Sc2Ir5B4 (space group Fmmm)
functional: r²SCAN
stiffness coefficient c11: 487 GPa
stiffness coefficient c12: 115 GPa
stiffness coefficient c13: 124 GPa
stiffness coefficient c22: 367 GPa
stiffness coefficient c23: 166 GPa
stiffness coefficient c33: 479 GPa

TeOF2 (space group P21, #4)
functional: r²SCAN+rVV10
stiffness coefficient c11: 47.0 GPa
stiffness coefficient c12: 22.1 GPa
stiffness coefficient c13: 19.9 GPa
stiffness coefficient c22: 38.2 GPa
stiffness coefficient c23: 21.5 GPa
stiffness coefficient c33: 54.8 GPa

Cs4PdP2S8 (space group P-1)
functional: r²SCAN+rVV10
stiffness coefficient c11: 32.5 GPa
stiffness coefficient c12: 9.1 GPa
stiffness coefficient c13: 8.7 GPa
stiffness coefficient c22: 29.3 GPa
stiffness coefficient c23: 10.5 GPa
stiffness coefficient c33: 37.1 GPa

Zr3Fe2Si3 (space group Cmcm)
functional: r²SCAN
stiffness coefficient c44: 89.8 GPa
stiffness coefficient c55: 109 GPa
stiffness coefficient c66: 126 GPa

BaCa2F6 (space group C2/m, #12)
functional: r²SCAN
stiffness coefficient c46: 5.6 GPa

HfZr3Si4 (space group Pm, #6)
functional: r²SCAN
stiffness coefficient c46: 0.1 GPa

K3CeP2S8 (space group P21/c, #14)
functional: r²SCAN+rVV10
remark: elastically unstable
stiffness coefficient c44: 5.7 GPa
stiffness coefficient c55: 14.8 GPa
stiffness coefficient c66: 5.0 GPa
stiffness coefficient c15: -6.8 GPa
stiffness coefficient c25: 1.3 GPa
stiffness coefficient c35: -7.0 GPa

NbMo4 (space group C2/m)
functional: r²SCAN
stiffness coefficient c44: 125 GPa
stiffness coefficient c55: 139 GPa
stiffness coefficient c66: 119 GPa
stiffness coefficient c15: 16.2 GPa
stiffness coefficient c25: -31.5 GPa
stiffness coefficient c35: 14.1 GPa

YBiO2F2 (space group P-4m2, #115)
functional: r²SCAN
stiffness coefficient c11: 197 GPa
stiffness coefficient c12: 132 GPa
stiffness coefficient c13: 77.1 GPa
stiffness coefficient c33: 222 GPa
stiffness coefficient c44: 26.2 GPa
stiffness coefficient c66: 83.0 GPa

Ba2Bi2O7 (space group Imma, #74)
functional: r²SCAN
stiffness coefficient c11: 200 GPa
stiffness coefficient c12: 88.6 GPa
stiffness coefficient c13: 58.2 GPa
stiffness coefficient c22: 166 GPa
stiffness coefficient c23: 78.2 GPa
stiffness coefficient c33: 190 GPa

WOI2Br2 (space group C2/m)
functional: r²SCAN+rVV10
stiffness coefficient c11: 33.5 GPa
stiffness coefficient c12: 7.5 GPa
stiffness coefficient c13: 2.8 GPa
stiffness coefficient c22: 254 GPa
stiffness coefficient c23: 8.2 GPa
stiffness coefficient c33: 40.5 GPa

Zr2TiRu3 (space group P4/mmm, #123)
functional: r²SCAN
stiffness coefficient c11: 381 GPa
stiffness coefficient c12: 106 GPa
stiffness coefficient c13: 116 GPa
stiffness coefficient c33: 381 GPa
stiffness coefficient c44: 71.7 GPa
stiffness coefficient c66: 72.6 GPa

V2RuB2 (space group Cmmm, #65)
functional: r²SCAN
stiffness coefficient c44: 226 GPa
stiffness coefficient c55: 245 GPa
stiffness coefficient c66: 218 GPa

Ca2YScTe4 (space group P2/m, #10)
functional: r²SCAN+rVV10
stiffness coefficient c11: 95.2 GPa
stiffness coefficient c12: 26.5 GPa
stiffness coefficient c13: 39.5 GPa
stiffness coefficient c22: 94.8 GPa
stiffness coefficient c23: 39.5 GPa
stiffness coefficient c33: 82.7 GPa

Y4GeSi3 (space group Pmm2, #25)
functional: r²SCAN
stiffness coefficient c11: 182 GPa
stiffness coefficient c12: 67.7 GPa
stiffness coefficient c13: 23.7 GPa
stiffness coefficient c22: 170 GPa
stiffness coefficient c23: 42.0 GPa
stiffness coefficient c33: 204 GPa

KC6O3NH2Cl2 (space group P-1, #2)
functional: r²SCAN+rVV10
stiffness coefficient c45: 4.7 GPa
stiffness coefficient c46: 0.1 GPa
stiffness coefficient c56: 0.5 GPa

AuSc6Se5 (space group C2/m, #12)
functional: r²SCAN
stiffness coefficient c46: 17.8 GPa

Na4NiTeO6 (space group P-1, #2)
functional: r²SCAN+U
stiffness coefficient c24: -13.2 GPa
stiffness coefficient c25: -0.1 GPa
stiffness coefficient c26: -1.8 GPa
stiffness coefficient c34: 10.2 GPa
stiffness coefficient c35: 3.7 GPa
stiffness coefficient c36: -5.5 GPa

La6Zn5Si (space group Cmmm, #65)
functional: r²SCAN
stiffness coefficient c44: 34.4 GPa
stiffness coefficient c55: 34.7 GPa
stiffness coefficient c66: 19.1 GPa

TiPdAg (space group P4/nmm, #129)
functional: r²SCAN
stiffness coefficient c11: 150 GPa
stiffness coefficient c12: 126 GPa
stiffness coefficient c13: 119 GPa
stiffness coefficient c33: 140 GPa
stiffness coefficient c44: 77.6 GPa
stiffness coefficient c66: 75.1 GPa

Hf2TiCu4Si4 (space group Immm, #71)
functional: r²SCAN
stiffness coefficient c11: 284 GPa
stiffness coefficient c12: 122 GPa
stiffness coefficient c13: 94.6 GPa
stiffness coefficient c22: 250 GPa
stiffness coefficient c23: 85.5 GPa
stiffness coefficient c33: 313 GPa

ScZnGaSi (space group Pmmm, #47)
functional: r²SCAN
stiffness coefficient c44: 49.5 GPa
stiffness coefficient c55: 34.8 GPa
stiffness coefficient c66: 48.0 GPa

La2NiCoO6 (space group R-3)
functional: r²SCAN+U
stiffness coefficient c15: 4.2 GPa

Pd4P (space group I41/a, #88)
functional: r²SCAN
stiffness coefficient c11: 232 GPa
stiffness coefficient c12: 111 GPa
stiffness coefficient c13: 140 GPa
stiffness coefficient c33: 242 GPa
stiffness coefficient c44: 42.8 GPa
stiffness coefficient c66: 21.7 GPa